DFT results

compound; space group; system; method; isomer shift δ(¹²¹Sb) [mm/s]
Ag3Sb; Cmcm, No. 63; element: Sb; r2SCAN, calibrated; -1.76
Na7Sb6S13; R-3, No. 148; element: Sb; r2SCAN+rVV10, calibrated; -6.24